According to PBEsol, monoclinic SnGeSiN4 in Cm (under biaxial strain of +1% in the (001) plane, other dimensions fixed) has a computed band-gap energy of 1.01 eV.
Experiment gives unstrained CdSe (hexagonal, P63mc) a band gap of 1.74 eV. According to GW (G0W0@LDA), cadmoselite (cadmium(II) selenide) ([0001] axis strained uniaxially by +1%) has a computed band-gap energy of 1.01 eV.
At the HSE06@PBE level, monoclinic Ga3PAs2 in Cm (Cm ordered phase) shows a computed band-gap energy of 1.64 eV.
As measured, unstrained WC (P-6m2) has a band gap of 0 eV (a metal, no gap). According to r2SCAN, rhombohedral tungsten monocarbide in R3m (biaxially strained by -3.6% in the (0001) plane) has a computed band-gap energy of 0.00 eV.
At the HSE06 level, Lu2ScAlO6 in P4/mmm shows a computed band-gap energy of 4.11 eV.
According to PBE, GeSi2O6 in C2 (on the lattice of SnSi2O6) has a computed band-gap energy of 4.21 eV.
At the PBE level, tetragonal HfSnSi2O8 in I-4m2 (under biaxial strain of +3% in the (110) plane, other dimensions fixed) shows a computed band-gap energy of 1.97 eV.
Experiment gives unstrained Ag2O (Pn-3m) a band gap of 1.2 eV (approximate value). According to PBEsol, cuprite-type argentous oxide (under biaxial strain of -1.5% in the (001) plane, other dimensions fixed) (remark: doubtful: the gap is so narrow that the bands may be crossed or inverted) has a computed band-gap energy of 0.04 eV.
At the HSE06 level, a two-dimensional structure of TiSSe (keeping the ZrSSe lattice) shows a computed band-gap energy of 0.93 eV.
At the revTPSS level, LiAg2 in P2/m (+1.5% uniaxial strain along [010]) shows a computed band-gap energy of 0.00 eV.
At the GW (G0W0@PBEsol) level, cubic tricesium arsenide in Fm-3m shows a computed band-gap energy of 1.21 eV.
According to GW (G0W0@PBE), HfPtS4 in P2/m (-1.2% biaxial strain in the (100) plane) has a computed band-gap energy of 1.38 eV.